First-principles data

Within RPBE//r2SCAN+rVV10, the etch step *MoBr2 + *Br → MoBr3(g) (the Mo is an adatom, and takes Br from the terrace) on Mo(110) with 3.6 Br/nm² on the terrace (1.12 nm² slab cell) (remark: not checked against measurements) is found to have a reaction energy (to the adsorbed product in its lowest form found) of 0.50 eV.

An O atom (bonded to 1 Ga and 3 Zn; 3.15 Å from the defect) at an O vacancy (charge 0; the missing O was bonded to 3 In and 1 Zn; nearest metals In at 1.7 Å, Zn at 1.7 Å, In at 2.3 Å, In at 2.6 Å and Ga at 3.6 Å) in amorphous InGaZnO4 was studied in r²SCAN (remark: not checked against measurements; a learned potential made the glass; with the core hole its sign may differ), where its initial-state O 1s binding-energy shift (relative to its element's mean in the defect-free film) equals 0.81 eV and its initial-state O 1s binding-energy shift (relative to the same atom without the defect) equals -0.19 eV.

Within r2SCAN+rVV10, an Al atom (bonded to 2 C and Cl, and to O of the surface) of intact adsorbed AlMe2Cl on dried amorphous SiO2, with strained, exposed Si and 1.4 free OH per nm² (coverage 0.69 per nm²) (remark: one small patch, and a learned potential made the glass; the surface is metastable, as it has a lower form; at best metastable, as a reacted form is lower) is found to have a bond length Al-C of 1.94 Å, a bond length Al-Cl of 2.34 Å, a bond length Al-O (to the surface) of 1.82 Å and a height above the adsorbate-free surface's top heavy atom of 1.1 Å.

Interstitial F next to interstitial H in monoclinic HfO2 in P21/c (net spin 1 μB at charge +1 and 0 μB at charge 0) was studied in r²SCAN (remark: the host also self-traps holes; such energies were too low in their lab check), where its vertical photoionization energy (hole release from charge +1) equals 1.84 eV.

the attack of water on Si(OH)$_3$-OZr(OH)$_3$ (a cluster representing zirconium silicate) that breaks the Si–O bond in aqueous solution (+3 explicit H2O, pure H2O, associative) was studied in LC-ωPBE-D3(BJ)/SMD//B3LYP-D4 (remark: this method missed its lab check; the metal has fewer neighbors than in many solids, so may react far more easily than its film; the metal may hold too few waters; forms with a further bridge, which can be much lower, were left out), where its Gibbs energy barrier at 25 °C (largest rise from the reactants or any minimum reached first) equals 74.4 kJ/mol and its log10 of the Eyring rate per bond in s⁻¹ (25 °C, in pure water) equals -0.2.

Within harmonic transition-state theory on r2SCAN+rVV10//rev-vdW-DF2, the dissociation of adsorbed CH$_3$CH(CH$_3$)CH(CH$_3$)CH$_3$ into adsorbed CH$_3$CH(CH$_3$)C(CH$_3$)CH$_3$ and H on Ru(10$\bar{1}$5) (remark: the same calculation in rev-vdW-DF2 missed its lab check on barriers) is found to have a log10 of the forward rate constant in s⁻¹ (200 °C) of 9.6, a log10 of the forward rate constant in s⁻¹ (300 °C) of 10.0, a log10 of the forward rate constant in s⁻¹ (400 °C) of 10.3, a log10 of the backward rate constant in s⁻¹ (300 °C, per site at unit coverages) of 5.7 and a log10 of the reaction probability per collision from the gas (300 °C) of 0.0.